First-principles data

When an O atom (bonded to 2 In and 2 Zn; to 2 In and 3 Zn without the defect; 2.45 Å from the defect) at interstitial H (charge -1; as H on metal; nearest metals Zn at 1.7 Å, In at 1.8 Å, Zn at 2.5 Å, In at 2.8 Å and Zn at 3.3 Å) in amorphous In-Zn mixed oxide with a molar In-to-Zn ratio of 1:1 is calculated with r²SCAN (remark: such values missed their lab check; a learned potential made the glass; usually not the lowest form at this charge), the ¹⁷O quadrupole coupling C_Q (eQV_zz/h) is -3.44 MHz and the quadrupolar asymmetry parameter ηQ is 0.36.

We ran LAK on r2SCAN geometries on an O atom (bonded to 3 In and 1 Zn; 3.07 Å from the defect) at an O vacancy (charge 0; the missing O was bonded to 2 In, 1 Ga and 1 Zn; nearest metals Ga at 1.6 Å, In at 1.9 Å, Zn at 2.0 Å, In at 2.3 Å and In at 3.6 Å) in amorphous InGaZnO4 (cooled at 270 K/ps) (remark: such values missed their lab check; a learned potential made the glass) and found that its ¹⁷O quadrupole coupling C_Q (eQV_zz/h) is 3.23 MHz.

When an O atom (bonded to 3 In; 3.22 Å from the defect) at interstitial H (charge +1; as a hydroxyl; nearest metals In at 2.5 Å, In at 2.7 Å, Ga at 2.7 Å, In at 2.8 Å and In at 2.9 Å) in amorphous In-Ga-Zn oxide (In:Ga:Zn = 10:1:1) is calculated with LAK on r2SCAN geometries (remark: such values missed their lab check; a learned potential made the glass; includes a lasting rearrangement of the glass), the ¹⁷O quadrupole coupling C_Q (eQV_zz/h) is 4.19 MHz.

We ran r²SCAN on an O atom (bonded to 2 In and 2 Zn; 2.94 Å from the defect) at interstitial H (charge -1; as a hydroxyl; nearest metals Zn at 2.3 Å, Zn at 2.5 Å, Zn at 2.6 Å, In at 2.9 Å and Zn at 2.9 Å) in amorphous mixed oxide of indium, gallium and zinc in the atomic proportions 1:1:2 (remark: such values missed their lab check; a learned potential made the glass; it may ionize in a larger cell; metals trap two of the electrons, and in HSE06 such forms are almost never as stable as charge +1; includes a lasting rearrangement of the glass) and found that its ¹⁷O quadrupole coupling C_Q (eQV_zz/h) is -2.48 MHz and its quadrupolar asymmetry parameter ηQ is 0.54.

We ran HSE06 on r2SCAN geometries on an O atom (bonded to 2 In and 1 Zn; 2.83 Å from the defect) at an O vacancy holding one H (charge +1; as H on metal; the missing O was bonded to 2 In and 1 Ga; nearest metals In at 2.1 Å, In at 2.4 Å, Zn at 2.6 Å, Ga at 2.7 Å and Zn at 3.1 Å) in amorphous In-Ga-Zn oxide (In:Ga:Zn = 2:1:1) (remark: such values missed their lab check; a learned potential made the glass; the sign means little, as η is near 1) and found that its ¹⁷O quadrupole coupling C_Q (eQV_zz/h) is -5.77 MHz.

We ran LAK on r2SCAN geometries on an O atom (bonded to 2 In and 2 Zn; 3.66 Å from the defect) at an O vacancy (charge 0; the missing O was bonded to 4 Zn; nearest metals Zn at 1.5 Å, Zn at 1.9 Å, Zn at 2.2 Å, Zn at 2.3 Å and Zn at 3.3 Å) in amorphous In-Zn oxide (In:Zn = 1:3) (remark: such values missed their lab check; a learned potential made the glass; includes a lasting rearrangement of the glass; the sign means little, as η is near 1) and found that its ¹⁷O quadrupole coupling C_Q (eQV_zz/h) is 2.97 MHz.

When an O atom (bonded to 3 In and 1 Ga; 2.80 Å from the defect) at an O vacancy holding two H (charge +2; as one H on metal and a hydroxyl; the missing O was bonded to 1 In and 2 Ga; nearest metals In at 1.8 Å, Ga at 1.8 Å, Ga at 2.7 Å, Ga at 2.9 Å and Ga at 3.5 Å) in amorphous In-Ga mixed oxide with a molar In-to-Ga ratio of 3:1 is calculated with LAK on r2SCAN geometries (remark: such values missed their lab check; a learned potential made the glass), the ¹⁷O quadrupole coupling C_Q (eQV_zz/h) is 3.06 MHz.

When an O atom (bonded to 3 In; 3.83 Å from the defect) at interstitial H (charge -1; as a hydroxyl; nearest metals In at 2.6 Å, In at 2.7 Å, In at 2.8 Å, In at 2.8 Å and In at 3.1 Å) in In2O3 in the amorphous state is calculated with r²SCAN (remark: such values missed their lab check; a learned potential made the glass; it may ionize in a larger cell; metals trap two of the electrons, and in HSE06 such forms are almost never as stable as charge +1; includes a lasting rearrangement of the glass), the ¹⁷O quadrupole coupling C_Q (eQV_zz/h) is 4.68 MHz and the quadrupolar asymmetry parameter ηQ is 0.45.

We ran LAK on r2SCAN geometries on an O atom (bonded to 2 In, 1 Ga and 1 Zn; 3.94 Å from the defect) at interstitial H (charge -1; as a hydroxyl; nearest metals Zn at 2.4 Å, Zn at 2.4 Å, Ga at 3.1 Å, In at 3.4 Å and Ga at 3.4 Å) in amorphous mixed oxide of indium, gallium and zinc in the atomic proportions 1:1:4 (remark: such values missed their lab check; a learned potential made the glass; metals trap two of the electrons, and in HSE06 such forms are almost never as stable as charge +1; the sign means little, as η is near 1) and found that its ¹⁷O quadrupole coupling C_Q (eQV_zz/h) is 2.46 MHz.

We ran LAK on r2SCAN geometries on an O atom (bonded to 3 Ga and 1 Zn at 1.95 to 2.25 Å) in amorphous Ga-Zn oxide (Ga:Zn = 5:1) (defect-free, quenched sample 1) (remark: such values missed their lab check; a learned potential made the glass; the sign means little, as η is near 1) and found that its ¹⁷O quadrupole coupling C_Q (eQV_zz/h) is -2.60 MHz.

We ran HSE06 on r2SCAN geometries on an O atom (bonded to 1 In, 2 Ga and 1 Zn at 1.84 to 2.25 Å) in amorphous mixed oxide of indium, gallium and zinc in the atomic proportions 1:2:1 (quenched, defect-free, sample ID 3) (remark: such values missed their lab check; a learned potential made the glass) and found that its ¹⁷O quadrupole coupling C_Q (eQV_zz/h) is 2.57 MHz.

When an O atom (bonded to 1 In and 2 Ga at 1.87 to 2.09 Å) in amorphous mixed oxide of indium, gallium and zinc in the atomic proportions 4:2:3 (quenched, defect-free, sample ID 4) is calculated with HSE06 on r2SCAN geometries (remark: such values missed their lab check; a learned potential made the glass), the ¹⁷O quadrupole coupling C_Q (eQV_zz/h) is 4.63 MHz.